Simulation summary

[r2SCAN molecular dynamics] adsorbate-free Mo(110), one impact of a neutral 50 eV Ar atom, 75° off-normal incidence, aimed along a line 1.79 Å from one top-layer Mo atom and 1.24 Å from another, substrate temperature 0 K, depths relative to the highest substrate atom, negative above it (remark: one trajectory, not a mean): gain in potential energy (at 205.2 fs) = 0.28 eV